Simulation summary

DFT (r2SCAN) run on ZrTa7C8 [P2/m], at 7.5 GPa finished: atomic volume = 11.1 Å3/atom
PBE+D3(BJ) run on ordered InSe0.5S0.5, free-standing 2D crystal finished: calculated lowest direct bandgap = 1.856 eV